Within rVV10, C5H5N3O (space group P-1) is found to have a heat of formation of -0.2 eV per atom.
NbW2S3Se3 (space group P3m1) was studied in r2SCAN+D3(BJ), where its average volume per atom equals 20 Å³/atom.